| Compound | Space group | Functional | Remark | Formation energy [eV per atom] | measured |
|---|---|---|---|---|---|
| ordered LaTa<sub>0.5</sub>Nb<sub>0.5</sub>Se<sub>4</sub> | C2, no. 5 | HSE06 | - | -1.34 | - |
| AuNaSe<sub>2</sub>Sn | P2/c, no. 13 | MACE-MPA-0 (machine-learned potential) | - | -0.53 | - |
| Cu2As | P4/nmm | PBEsol | - | 0.01 | - |
| NbNi<sub>2</sub> | Immm, no. 71 | RPA@PBEsol | doubtful: it includes the strain energy of another functional's geometry | -0.22 | - |
| C<sub>3</sub>TiV<sub>5</sub> | R3, no. 146 | r²SCAN | - | -0.61 | - |
| Ag<sub>4</sub>Pt<sub>5</sub> | I4/mmm, no. 139 | LAK | doubtful: it includes the strain energy of another functional's geometry | 0.03 | - |
| ordered MgSi<sub>0.5</sub>Ge<sub>0.5</sub>P<sub>0.5</sub>Sb<sub>1.5</sub> | P1, no. 1 | HSE06 | - | -0.19 | - |
| BeS<sub>4</sub>Zn<sub>3</sub> | I-42m, no. 121 | PBEsol | - | -0.88 | - |
| LiCa4Ga3N6 | Im-3m | SevenNet-0 (machine-learned potential) | - | -0.39 | - |
| Au<sub>2</sub>C<sub>2</sub>Fe<sub>3</sub>Mn | Pm, no. 6 | LDA | doubtful: it includes the strain energy of another functional's geometry | 0.05 | - |
| O<sub>6</sub>Ti<sub>2</sub>Zr | Cm, no. 8 | r²SCAN | - | -3.43 | - |
| NaLi3B2F10 | C2/m | PBEsol | - | -2.93 | - |
| AgAuC<sub>2</sub>Ir<sub>2</sub>Y<sub>4</sub> | I4/mmm, no. 139 | HSE06 | doubtful: it includes the strain energy of another functional's geometry | -0.73 | - |
| MgZn2S3 | Cmc21 | optB88-vdW | doubtful: it includes the strain energy of another functional's geometry | -1.18 | - |
| MgPdAgIn | F-43m | LDA | - | -0.46 | - |
| GeHfRu<sub>2</sub> | P4/mmm, no. 123 | PBEsol | - | -0.62 | - |
| NiO2F | C2221 | r²SCAN | - | -0.85 | - |
| CaO<sub>6</sub>SrTeZn | Cm, no. 8 | r²SCAN | - | -2.22 | - |
| In4P3Sb | P-43m | LDA | doubtful: it includes the strain energy of another functional's geometry | -0.13 | - |
| ordered Mg<sub>0.75</sub>Cd<sub>0.25</sub>Te<sub>0.25</sub>S<sub>0.75</sub> | R3m, no. 160 | PBEsol | - | -1.06 | - |
| Ca2Sc3GaTe8 | Pm | PET-OMat-S (machine-learned potential) | - | -1.04 | - |
| Pt2Si | P-62m | RPA@r²SCAN | - | -0.61 | Pt2Si (I4/mmm): formation enthalpy = -213.4 kJ/mol |
| Pd2P | Fm-3m | HSE06 | doubtful: it includes the strain energy of another functional's geometry | -0.51 | - |
| AuBCa<sub>2</sub> | R3m, no. 160 | rSCAN | - | -0.15 | - |
| O<sub>6</sub>SSb<sub>2</sub> | C2/c, no. 15 | AM05 | doubtful: it includes the strain energy of another functional's geometry | -1.27 | - |
| NTa<sub>2</sub>Ti | P4/nmm, no. 129 | SCAN | - | -0.89 | - |
| As<sub>7</sub>P<sub>5</sub>Ru<sub>3</sub> | P1, no. 1 | mBEEF | doubtful: it includes the strain energy of another functional's geometry | -0.33 | - |
| Ba<sub>3</sub>OS<sub>2</sub>Se<sub>2</sub>Si | Cm, no. 8 | r²SCAN | - | -2.12 | - |
| O<sub>6</sub>SSrW | P3, no. 143 | HSE06 | - | -2.06 | - |
| BGa<sub>5</sub>P<sub>6</sub> | Pmm2, no. 25 | PET-OMAD-S+D3(BJ) (machine-learned potential) | - | -0.31 | - |
| ordered HfS<sub>0.5</sub>SeTe<sub>0.5</sub> | P3m1, no. 156 | SCAN+rVV10 | - | -1.40 | - |
| AuHfLu<sub>2</sub> | P4/mmm, no. 123 | PET-OMat-S (machine-learned potential) | - | -0.39 | - |